Simulation summary

Crystal, Symmetry, Method, Enthalpy of formation [eV/atom]
rhombohedral CdHgZr2S6, R32, GGA-PBE, -0.98